Calculated properties

Q: What does r2SCAN give for vacancy-mediated Pt diffusion in hexagonal zirconium boride (ZrB2) in P6/mmm, no. 191 (Zr-site substitutional–vacancy pair, vacancy also on the Zr site)?
A: The Bader charge on Pt at the saddle point is -0.67 e, the magnetic moment of Pt at the transition state is 0 μB, the relaxation volume ΔV_rel at the transition state is 2.9 Å3, the d_min(Pt-B) at the TS is 2.23 Å and the d_min(Pt-Zr) at the TS is 2.72 Å.

Q: What does HSE06 give for a V_O–F complex near the interface of SiO2 with Si(001), model 3 (a-SiO2 side of interface 1, d = 0.4 Å) (remark: one site in one model)?
A: The total spin magnetic moment (q = +1) is 0.00 μB, the d(F–Si), shortest bond of the F atom, q = +1 is 1.710 Å and the net atomic charge on the F atom from IAO population analysis, charge state +1 is -0.46 e.

Task: estimate the RPBE result for an ordered alloy formed by replacing 1 out of every 16 Ru atoms with Mo in ruthenium metal (Ru) in P63/mmc, no. 194 (neutral Ru15Mo supercell, space group P-6m2, uniaxial tension along [0001], all other stress components relaxed) (remark: not checked against measurements; earlier instabilities weren't tested; the pure host has one before its peak; too small to tell from the k-mesh's error).
Answer: change in ideal tensile strength relative to the pure host -1.6 %

Q: What does optB86b-vdW on r2SCAN geometries give for substitutional Bi on the Si site in hexagonal pentatitanium trisilicide (Ti5Si3) in P63/mcm, no. 193 (remark: not checked against measurements)?
A: The solution energy of Bi relative to bulk Bi and bulk Si is 2.20 eV.

Task: estimate the rev-vdW-DF2//r2SCAN+rVV10 result for the reaction Sb(CH3)3(g) → Sb(CH3)2* + CH3* (dissociative adsorption; Sb(CH3)2 goes to the As atom and CH3 to the Ga atom) at a threefold atom at the trench's edge and the dimer atom that it bears (bare Ga and bare As) on clean GaAs(001)-β2(2×4) (2.55 nm² cell) (remark: r2SCAN+rVV10 missed its lab check on barriers; a higher saddle may lie on the way; a lower path may exist).
Answer: Ea from the adsorbed state 1.65 eV, relative energy of the transition state (zero = separated reactants) 0.67 eV and backward reaction barrier 1.83 eV

Q: What does r2SCAN+rVV10 give for the reaction Ga(C2H5)3(g) → Ga(C2H5)2* + C2H5* (dissociative adsorption; Ga(C2H5)2 goes to the N atom and C2H5 to the Al atom) at two bonded surface atoms (bare Al and bare N) on clean AlN(11-20) (1.07 nm² cell) (remark: charges from the smooth valence density)?
A: The q_Bader(reacting N) at the TS is -2.22 e, the q_Bader(reacting Al) at the TS is 2.39 e, the q_Bader(reacting Ga) at the TS is 1.34 e and the q_Bader(reacting C) at the TS is -0.67 e.

Task: estimate the HSE06 result for substitutional Hf on the La site paired with substitutional Sr on the La site in hexagonal lanthanum(III) oxide in P-3m1, no. 164 (ground-state configuration in each charge state) (remark: depends on the cell's size; not checked against measurements).
Answer: relaxation volume of the defect with charge -2, electron chemical potential at the VBM 8.1 Å3 and relaxation volume in charge state -2 with the Fermi level at the conduction band minimum 6.4 Å3

Task: estimate the HSE06 result for Mo on Zr's site in monoclinic ZrO2 in P21/c (charge +1, spin 1/2, about C1 symmetry, nucleus: O with 1 Mo at 2.03 Å and 3 Zr at 2.20 to 2.33 Å, 2.03 Å from the atom with the most spin).
Answer: ¹⁷O A-tensor eigenvalue of smallest magnitude 3.25 MHz, ¹⁷O HFC principal value Aii (second largest in magnitude) 6.48 MHz, ¹⁷O A-tensor eigenvalue of largest magnitude -6.62 MHz and core spin-polarisation contribution to A_iso(¹⁷O) 0.51 MHz

Task: estimate the detailed balance with unit sticking on rev-vdW-DF2 result for CH3CH(CH3)NCHCH3 adsorbed on the (010) surface of NiSi with mixed Ni/Si termination (lattice parameters b < a < c) (remark: this method missed its lab check on binding energies).
Answer: lg(k_des/s⁻¹) at T = 200 °C -3.6, lg(k_des/s⁻¹) at T = 300 °C 0.3 and lg(k_des/s⁻¹) at T = 400 °C 3.1

Q: What does rev-vdW-DF2 give for CH3 adsorbed on the F-precovered Si-terminated C54-TiSi2(111) surface (15.4 F/nm²) (1.36 nm² surface supercell) (remark: the surface itself rearranges; the layer rearranges into a higher form than its reference, and a lower one may exist; the layer has a lower arrangement that the search missed; may include a further rebuilding of the surface)?
A: The shortest adsorbate-to-substrate C–Si bond distance is 1.85 Å and the carbon–hydrogen bond length in the adsorbate is 1.10 Å.

Q: What does rev-vdW-DF2 give for the Ru(CH3)Cl3* + H* → RuCl3* + CH4* step on the (110) surface of RuAl with mixed Al/Ru termination (remark: the saddle is only one stage's, and another may be higher; DFT didn't follow the whole path)?
A: The length of the breaking Ru-C bond in the transition state is 2.16 Å, the length of the forming C-H bond in the transition state is 1.49 Å, the imaginary frequency of the transition state (magnitude, rigid slab) is 357 cm⁻¹, the net charge on the adsorbate at the saddle point (Bader partitioning) is -1.31 e and the ZPE correction to Ea,fwd is 0.01 eV.

Q: What does r2SCAN+rVV10 give for the reaction PH3(g) → PH2* + H* (dissociative adsorption) at two top atoms that face each other across a trough (bare Si and bare Si) on Si(110) with H termination away from the reaction site (surface cell area 1.25 nm²)?
A: The new P-Si bond length in the product is 2.28 Å and the new H-Si bond length in the product is 1.49 Å.

Task: estimate the LAK on r2SCAN geometries result for an O atom (bonded to 1 Ga and 2 Zn; 2.71 Å from the defect) at an O vacancy with one H 3.9 Å away (charge -1; as H on metal; the missing O was bonded to 3 Ga; the metals nearest to the vacant site are Ga at 1.3 Å, Ga at 1.5 Å, Zn at 1.8 Å, Zn at 3.2 Å and Zn at 3.3 Å) in amorphous Ga-Zn-O with Ga:Zn = 1:1 (remark: such values missed their lab check; a learned potential made the glass; metals trap two of the electrons).
Answer: C_Q(¹⁷O) 4.49 MHz

Q: What does RPBE give for diffusion of magnesium along the Σ3 (111)[1-10] symmetrical tilt grain boundary in face-centered cubic aluminum (remark: the same calculation in r2SCAN missed its lab check)?
A: The energy of the segregated solute minus that at its most stable site in bulk Al is -0.03 eV.

Task: estimate the r2SCAN result for As on N's site next to Ca on Ga's site in wurtzite GaN in P63mc (in its lowest form at each charge) (remark: not checked against measurements).
Answer: algebraically smallest eigenvalue of Pij, the elastic dipole tensor, in the +1 charge state with EF at the valence-band edge (positive if the crystal expands) 21.4 eV, intermediate principal value of the elastic dipole tensor (positive = expansive) for charge state +1, Fermi level at the VBM 34.0 eV and largest principal elastic dipole component, q = +1, Fermi level referenced to and set at the VBM (positive sign for lattice dilation) 41.0 eV

Q: What does PBEsol give for the band of the N-H stretch of hydrogen-bonded NH2 bonded to Hf and Si (the lower in wavenumber of 2 such; one mode per cell) at the reacting site before the step N-H* + N-Hf(NH2)3* → (N)2Hf(NH2)2* + NH3 (earlier: HfCl4 binds at N-H and loses Cl as HCl, then NH3 replaces the grafted group's Cl with NH2, releasing HCl (three times)) on β-Si3N4(0001) with surface densities of 6.0 nm⁻² for NH2 and 6.0 nm⁻² for NH (1.5 nm² supercell) (remark: not checked against measurements)?
A: The IR intensity per cell from the dynamic dipole normal to the surface is 21 km/mol.